Calculated properties

## Pt5PdZn4 (space group P4/mmm), (101) surface, 11.1 Å film
DFT-r2SCAN results
work function: 4.5 eV

## ScSbSe2Te, S substituting for Te (next to 3 Sb) in a sheet, 1 in 6
vdW-DF3-opt2 results
remark: doubtful
electron affinity: 4.3 eV

## BaPdRhCd (space group Pmn21)
DFT-r2SCAN results
density of states within about 0.4 eV of the Fermi level: 0.594 states/eV per atom

## Gd2S3-type Sc2O3 (space group Pnma), (100) surface, 11.2 Å film
HISS results
computed smallest direct gap: 5.092 eV
experiment: bulk Sc2O3 (cubic, Ia-3): band gap = 6.0 eV

## TaW5Mo2 (space group I4/mmm), neutral W monovacancy (V_W) (next to 8 W), 32-atom simulation cell
DFT-r2SCAN results
mean outward shift of the defect site's first shell of neighbours: -0.024 Å
largest shift of a host atom: 0.025 Å

## FeRh5Ga4 (space group P4/mmm), (110) slab, 6.3 Å slab
AM05 results
remark: doubtful: it includes the strain energy of another functional's geometry
surface energy: 1.8 J/m2

## Y2Sc3 (space group I4/mmm), (110) slab, 4.8 Å slab
DFT-r2SCAN results
computed band gap: 0.0 eV

## Th5Pb4 (space group P63/mcm), Cd-on-Pb substitution (Cd_Pb) (8-fold site), 1 of 16 replaced
DFT-r2SCAN results
lattice constant a: 9.808 Å
lattice constant c: 6.643 Å
mean distance from the doped site to its 8 nearest neighbours: 3.234 Å
change in volume per atom: -0.535 %